Crystal  Case  Theory  Remark  Electronic energy change of the reaction, ΔE [eV]  Free energy change of the reaction at 200 °C, 1 bar of each gas [eV]  Free energy change of the reaction at 300 °C, 1 bar of each gas [eV]  Free energy change of the reaction at 400 °C, 1 bar of each gas [eV]
reaction 1/3 Pt(s) + CH3CH2I(g) → 1/3 PtI3(s) + 3/4 C(s) + 5/4 CH4(g)  -  r²SCAN+rVV10//rev-vdW-DF2  not checked against measurements  -1.12  -1.13  -1.12  -1.12
the reaction 1/2 [Cu(Me-amd)]2(g) + 1/2 CH3CH2OH(g) → Cu(s) + HMe-amd(g) + 1/2 CH3CHO(g)  HMe-amd: N,N'-dimethylacetamidine, Me-amd: N,N'-dimethylacetamidinate  RPBE//rev-vdW-DF2  this method missed its lab check, putting depositions too far uphill  -0.31  -0.82  -0.92  -1.02
reaction Hf(CH3)2Cp2(g) + SiH3CH3(g) → HfSi(s) + 2 CpH(g) + 1/2 C2H4(g) + 2 CH4(g)  -  rev-vdW-DF2  this method missed its lab check, putting depositions too far uphill  0.16  -1.29  -1.62  -1.93
reaction WO2Cl2(g) + 2 H2(g) + 2/3 NH3(g) → W(s) + 1/3 N2(g) + 2 HCl(g) + 2 H2O(g)  -  rev-vdW-DF2  this method missed its lab check, putting depositions too far uphill  1.35  1.00  0.89  0.79
the reaction CoCp2(g) + 20/3 O3(g) → Co(s) + 10 CO2(g) + 5 H2(g)  -  RPBE//rev-vdW-DF2  this method missed its lab check, putting depositions too far uphill  -50.45  -55.23  -56.13  -57.02
reaction Co(CO)3(NO)(g) + 4 SiH3Cl(g) → CoSi2(s) + 2 SiCl2(g) + 3 CO(g) + 6 H2(g) + NO(g)  -  rev-vdW-DF2  this method missed its lab check, putting depositions too far uphill  4.70  0.08  -0.78  -1.64
reaction TiI4(g) + 4 SiH2Cl2(g) → TiSi2(s) + SiCl2(g) + SiI2(g) + 6 HCl(g) + 2 HI(g)  -  r²SCAN+rVV10//rev-vdW-DF2  this method missed its lab check, putting depositions too far uphill  9.66  6.26  5.62  4.97
the reaction CoCp2(g) + 2 SiHCl3(g) + H2(g) → CoSi(s) + SiCl4(g) + 2 CpH(g) + 2 HCl(g)  -  rev-vdW-DF2  this method missed its lab check, putting depositions too far uphill  -0.09  -0.58  -0.71  -0.83
reaction Ru(Me-amd)2(CO)2(g) + 10/3 O3(g) → Ru(s) + 6 CO2(g) + 4 HCN(g) + 7 H2(g)  Me-amd: N,N'-dimethylacetamidinate  r²SCAN+rVV10//rev-vdW-DF2  this method missed its lab check, putting depositions too far uphill  -17.49  -26.98  -28.63  -30.28